Computed values

Calculations on a single In adatom on bare β-Si3N4(0001) with r2SCAN+rVV10 (remark: the surface is metastable, as it has a lower form) yield a nearest N neighbor distance in the transition-state geometry of the most favorable hop of 2.44 Å, an elevation above the unadsorbed surface's outermost atom at the activated state of the easiest hop of 1.20 Å, a net atomic charge from Bader analysis at the saddle of the easiest hop of 0.70 e and a magnitude of the adatom's Hirshfeld spin moment at the transition state of the lowest-barrier hop of 0.08 μB. Calculations on an individual In adatom on a bare (100)-oriented cubic TaN substrate with structural distortion with rev-vdW-DF2 (remark: a soft, vacancy-free slab, unlike the real crystal) yield a nearest N neighbor distance in the transition-state geometry of the most favorable hop of 2.83 Å, an elevation above the unadsorbed surface's outermost atom at the activated state of the easiest hop of 2.04 Å, a net atomic charge from Bader analysis at the saddle of the easiest hop of 0.14 e and a magnitude of the adatom's Hirshfeld spin moment at the transition state of the lowest-barrier hop of 0.00 μB. Calculations on a single Pt adatom on monolayer h-BN with r2SCAN+rVV10 yield a nearest-neighbor N distance at the lowest-energy site of 2.00 Å, an elevation above the unadsorbed surface's outermost atom at the energetically lowest site of 2.14 Å, a Bader charge at the lowest-energy site of -0.10 e and an unsigned Hirshfeld spin moment of the adatom in its ground-state adsorption site of 0.00 μB. With r2SCAN+rVV10, we obtain for a single Mo adatom on N-covered Pt(111) (θ_N = 0.25 ML) (remark: the program warned about an electronic state; the added element's arrangement is assumed) a nearest N neighbor distance in the transition-state geometry of the most favorable hop of 1.74 Å, an elevation above the unadsorbed surface's outermost atom at the activated state of the easiest hop of 0.80 Å, a net atomic charge from Bader analysis at the saddle of the easiest hop of 1.42 e and a magnitude of the adatom's Hirshfeld spin moment at the transition state of the lowest-barrier hop of 0.78 μB.